DFT results

According to DFT-r2SCAN, a Ga atom (bonded to 4 O at 1.84 to 1.90 Å) in amorphous In-Ga-Zn oxide (In:Ga:Zn = 1:4:1) (defect-free, quenched sample 1) (remark: such values missed their lab check; a learned potential made the glass; the sign means little, as η is near 1) has a ⁷¹Ga quadrupole coupling C_Q (eQV_zz/h) of -15.6 MHz and a ηQ of 0.90.
According to r²SCAN+rVV10, ZrO2 in the antipolar Pbca structure, dual-substituted on the cation sublattice with 6.25% Sc and 6.25% Nb (zero stress, one Zr28Sc2Nb2O64 special quasirandom structure (SQS)) has a cell volume per cation of 33.35 Å³.
According to r²SCAN+rVV10, an O atom (in a molecule with no bond to the surface; bonded to H and S; donating an H bond to O) of intact adsorbed MeSO3H on amorphous SiO2 with 4.1 Si-CH3 per nm² (coverage 0.69 per nm²) (remark: one small patch, and a learned potential made the glass) has a bonded O–H distance of 0.98 Å, a bonded O–S distance of 1.58 Å, a H···O hydrogen-bond length (as donor) of 1.82 Å and a height along the surface normal, measured from the adsorbate-free slab's topmost heavy atom of -1.4 Å.
At the r²SCAN-D4//ωB97X-D3(BJ) level, the gas-phase dissociative electron attachment e⁻ + MoO(acac)2 → Mo(acac)2⁻ (rearranged) + O (acac: acetylacetonato) (remark: not checked against measurements; a ground state's spin is unsure) shows a thermochemical threshold Eth(0 K) of 5.21 eV.
At the r²SCAN+rVV10 level, Pd_W defect in a free-standing 2H-WSe2 monolayer shows a favored charge state with the Fermi energy at the gap centre of 0.00 e.
At the r²SCAN+rVV10 level, SiBr4 adsorbed on hydroxylated α-Al2O3(0001), with 15.3 bridging OH per nm² (coverage 0.73 per nm², intact) (remark: not checked against measurements) shows an adsorption energy (negative if bound) of -0.51 eV.
At the optB88-vdW//r²SCAN+rVV10 level, dicarbonyl(methylcyclopentadienyl)(nitrosyl)molybdenum adsorbed on a full inhibitor layer of acetylacetone (enol) (bound by Hacac + NH2* → C5H7O2* + NH3; 3.4 per nm²), less one molecule per cell, on amorphous Si3N4 with 4.3 NH2 and 4.3 NH per nm² (1.16 nm² cell) (remark: not checked against measurements; one patch of a glass that a learned potential made; the slab has a lower form) shows a non-dissociative adsorption energy (negative if bound) of -1.03 eV.
At the optB88-vdW//rev-vdW-DF2 level, SiHBr2(a) → SiBr2(a) + H(a) on the Si-terminated (111) face of TiSi2, Strukturbericht C54 (remark: the same calculation in rev-vdW-DF2 missed its lab check) shows an Ea from the adsorbed reactant of 0.27 eV.
At the DFT-r2SCAN level, an unsupported 0.84-nm-thick nanosheet with (001) faces, made of orthorhombic NiSi (Pnma, #62) (12 atomic planes, both sides ending in Si 0.59 Å above the adjacent Ni plane as cut, ordered H overlayer adsorbed on the upper side at 5.9 atoms nm⁻², current in the [010] direction at 300 K) (remark: not checked against measurements) shows a conductance per unit width in the ballistic limit (Fermi energy shifted by -0.2 eV) of 5.94 G₀/nm, a conductance per unit width in the ballistic limit (Fermi energy shifted by -0.1 eV) of 6.23 G₀/nm, a conductance per unit width in the ballistic limit (Fermi energy shifted by +0.1 eV) of 5.41 G₀/nm and a conductance per unit width in the ballistic limit (Fermi energy shifted by +0.2 eV) of 5.17 G₀/nm.
At the DFT-HSE06 level, F on O's site in HfO2 (Pca21) (on the O site with 3 Hf neighbours at a mean 2.10 Å, net spin 0 μB at charge +1 and 1 μB at charge 0) (remark: one charge is never the lowest (negative U); from an extrapolated curve; such values missed their lab check) shows an E_rel (q = 0, from the q = +1 geometry) of 0.98 eV and a SHR in charge state 0, from the geometry of charge state +1 of 28.
According to PBE0-D3(BJ)//ωB97X-D3(BJ), the gas-phase dissociative ionization e⁻ + iPrOH → CH3CHOH⁺ + CH3 + 2 e⁻ (parent molecule: isopropanol) has a thermochemical threshold Eth(0 K) of 10.27 eV.
At the ωB97M(2)//PBE0-D3(BJ) level, the gas-phase reaction SiH3(NiPr2) + H2O → SiH3(OH) + HNiPr2 (remark: not checked against measurements; the barrier from the reactants' complex may be much higher) shows a Δ‡H (one step, 298 K, from separated reactants) of 71.4 kJ/mol.
According to ωB97M-V/SMD//B3LYP-D4, the second intermediate in the aqueous cleavage of the Ga-P bond of Ga(OH)2(H2O)-PH2 (a cluster model of GaP) by HF2⁻ (3 further explicit waters, etchant at 1 mol/L, a path on which the metal first binds the new group; at this point: with the bond whole and a new group other than water on the metal) has a Wiberg bond index of the Ga–P bond to the leaving group of 0.42, an IAO partial charge of the central Ga of 1.25 e, a partial charge on the leaving phosphorus from intrinsic atomic orbital analysis of 0.22 e and a Wiberg bond index of the newly formed Ga–F bond of 0.54.
According to B2GP-PLYP-D3(BJ)//ωB97X-D3(BJ), dissociative electron ionisation of an isolated SiOCl(OH) molecule giving neutral SiO(OH), Cl⁺ and 2 outgoing electrons (remark: not checked against measurements) has a thermochemical threshold Eth(0 K) of 17.31 eV.
At the PBEsol on r²SCAN geometries level, Pb substituting for Mo at the (112) coherent twin boundary in cubic Mo (Im-3m, #229) (remark: not checked against measurements) shows a ΔE_seg (site adjacent to the fault plane, nearest position, negative = segregation favored) of -0.332 eV and a minimum segregation energy among sites near the fault, negative if attractive of -0.336 eV.
According to DD-RSH-CAM, a K_{i} center in monoclinic WO3 (P2_1/c, #14) has a distance between K and its nearest neighbor O in the +1 charge state of 2.51 Å and a distance between K and its nearest neighbor O in the 0 charge state of 2.52 Å.
At the LAK on r²SCAN geometries level, an In atom (bonded to 5 O at 2.03 to 2.54 Å) in amorphous InGaZnO4 with a low mass density of 5.24 g cm⁻³ (pristine structure from quench run 8) (remark: such values missed their lab check, which had only other elements; a learned potential made the glass) shows an indium-115 quadrupolar coupling C_Q of -259 MHz.
At the binary-encounter-Bethe (BEB) theory on Hartree-Fock orbitals with an ωB97M-V threshold level, gaseous Y(SH)3 (name: tris(sulfanyl)yttrium) (remark: not checked against measurements; Hartree-Fock's electronic state may differ from DFT's) shows a maximum total EI cross section of 16.2 Å² and an electron ionization (EI) cross-section peak energy of 61 eV.
According to BEEF-vdW on rev-vdW-DF2 geometries, an ordered monolayer of the alkyne C8H6 (R-C≡CH → RCC* + ½ H2, R = phenyl) on bare Ru(0001) (4.54 molecules per nm², 2 per cell) (remark: not checked against measurements) has an average reaction energy per adsorbate (uncoated surface and gas as reference, negative = favourable) of -2.05 eV and a bare-surface work function Φ0 of 5.23 eV.
According to DFT-r2SCAN, a (100)-oriented CsCl-type NiAl surface ending in a layer of Al and carrying one Ta adatom per simulation cell (surface unit cell of area 131 Å²) (remark: not checked against measurements) has a fraction of reflected electrons with conserved in-plane wavevector of 0.64 and an interband share of electron reflection of 0.04.
According to PBEsol (partly with r²SCAN force constants) + T-matrix and Boltzmann transport, a La_{C} center in 3C-SiC (q = +3, La relaxed off-site, no electron–phonon scattering, defect density 1e20 cm⁻³) (remark: the same calculation in r2SCAN missed its lab check on dopants that give free carriers; the defect's scattering is probably a little low; may not be converged in the phonon mesh; from a small supercell, whose images affect the defect strongly) has a κ_lat at 300 K with the defect modeled as a pure force-constant perturbation of 176 W/m·K.
According to DFT-HSE06, trigonal Hg3NbF6 (P-31m, #162) (geometry optimized at the r²SCAN level) (remark: without dispersion, so weakly bound layers or chains may lie too far apart) has a G/A (ballistic) across (0001) of 0.00434 ×10¹⁵ S/m², a G/A (ballistic) across (10-10) of 0.390 ×10¹⁵ S/m², a G/A (ballistic) across (11-20) of 0.385 ×10¹⁵ S/m² and a G/A (ballistic) across (10-11) of 0.336 ×10¹⁵ S/m².
According to harmonic transition-state theory on RPBE//rev-vdW-DF2, Al(CH3)3Cl* + Ti(CH3)Cl2* -> Ti(CH3)2Cl2* + Al(CH3)2Cl* on γ-TiAl(110) with Al termination (remark: the saddle is only one stage's, and another may be higher; DFT didn't follow the whole path) has a log10 of the reverse rate coefficient in s⁻¹ per surface site at 300 °C, for unit coverages of the reacting species of 6.1.
According to DFT-r2SCAN, an O atom (neighbours Zn at 1.98 Å (which has 4 O), Zn at 2.07 Å (5 O), Zn at 2.08 Å (4 O), In at 2.22 Å (5 O); H at 2.21 Å; 2.21 Å from the defect) at interstitial H (charge 0; as H on metal; nearest metals Zn at 1.7 Å, Zn at 2.0 Å, Zn at 2.2 Å, Zn at 2.7 Å and Zn at 2.8 Å) in amorphous In-Zn oxide (In:Zn = 1:3) (remark: a learned potential made the glass; the structure isn't a minimum in HSE06; this form is never the stable one in HSE06) has an atomic s spin population ρs in the PAW sphere of 0.007 electrons and a p spin population ρp inside the atom's PAW sphere of 0.149 electrons.
At the B2GP-PLYP-D3(BJ)//ωB97X-D3(BJ) level, the gas-phase ion-pair formation e⁻ + ScCl3(NHMe2) → ScCl3⁻ + HNMe2⁺ + e⁻ (remark: not checked against measurements) shows a thermochemical threshold Eth(0 K) of 8.29 eV.
According to scalar-relativistic r²SCAN, a pair of neutral Al and Rb atoms in vacuum (lowest unrestricted SCF solution located) has a net unpaired electron count at an internuclear distance of 1.3 Å of 2, a net unpaired electron count at an internuclear distance of 1.4 Å of 2, a net unpaired electron count at an internuclear distance of 1.5 Å of 2, a net unpaired electron count at an internuclear distance of 1.6 Å of 2, a net unpaired electron count at an internuclear distance of 1.8 Å of 2 and a net unpaired electron count at an internuclear distance of 2 Å of 2.
At the ωB97M-V without VV10//ωB97X-D3(BJ) level, gaseous InCl2Br (name: bromodichloroindium) (remark: not checked against measurements) shows an orientationally averaged static electronic polarizability of 12.6 Å³.
According to ωB97X-D3(BJ), a ligand-transfer intermediate in the gas-phase reaction TiBr4 + Al(CH3)2Cl → TiBr3Cl + Al(CH3)2Br (spin singlet, original and newly formed bonds coexisting) has a distance between the Ti and Br atoms whose bond is broken in the reaction of 2.53 Å, a Mayer bond order of the reaction's scissile Ti–Br bond of 0.74, a distance between the Al and Cl atoms whose bond is broken in the reaction of 2.26 Å, a Mayer bond order of the reaction's scissile Al–Cl bond of 0.64, a separation of the titanium and chlorine atoms between which the reaction forms a bond of 2.48 Å and a bond order (Mayer) of the Ti–Cl bond formed on going from reactants to products of 0.62.
At the LAK on r²SCAN geometries level, ZnO (P63mc) with Hf on 2.78% of the Zn sites (1.2×10²¹ cm⁻³) (periodic array of neutral dopants, at the undoped r2SCAN lattice, no spin-orbit coupling) (remark: the same calculation in HSE06 missed its lab check) shows a calculated dopant-induced band-gap change ΔEg between host-derived band edges of -0.046 eV.
According to r²SCAN+rVV10, a freestanding (001)-oriented tetragonal ZrO2 (P42/nmc) thin film with a thickness of 4 cation layers (2 adsorbed H2O per face per 26 Å² surface unit cell, indices based on a 3.6 × 3.6 × 5.2 Å unit cell) (remark: not checked against measurements) has a bulk energy difference ΔE, parent phase minus monoclinic (P21/c) phase of 60.9 meV per cation.
According to ωB97M(2)//PBE0-D3(BJ), the gas-phase reaction SiMe2(OMe)2 → SiMe(OMe)2 + Me has a BDE_298 of 405.8 kJ/mol.
According to r²SCAN+rVV10, Ga/1H-MoS2 monolayer with one upper-face S monovacancy (one Ga atom, no substrate) (as-landed position, atom supplied from below) (remark: this method missed its lab check) has a height above the mid-plane of the sheet of -3.41 Å.